Simulation summary

At the r2SCAN+rVV10 level, Ba2SnTe2F2 (space group P-4m2) shows an electron mass (in the ab plane) of 1.4 m_e and an electron mass (along c) of 0.97 m_e.

At the r2SCAN+U level, BaLa2TiO5 (space group Immm) shows an elastic constant (C44) of 42.7 GPa, an elastic constant (C55) of 35.9 GPa and an elastic constant (C66) of 52.9 GPa.

At the r²SCAN level, LaCoPN (space group P4/nmm) shows an elastic constant (C11) of 272 GPa, an elastic constant (C12) of 99.0 GPa, an elastic constant (C13) of 101 GPa, an elastic constant (C33) of 334 GPa, an elastic constant (C44) of 93.3 GPa and an elastic constant (C66) of 101 GPa.

According to r²SCAN, Na2CePmS4 (space group P2/m) has an electron density of states mass of 0.74 m_e, an effective density of conduction states at 300 K of 1.6e+19 per cm³, a distance to the next conduction band of its spin of 0.00 eV, a distance to the conduction bottom of the other spin of 0.08 eV, a hole mass of 48 m_e and a hole density of states mass of 14 m_e.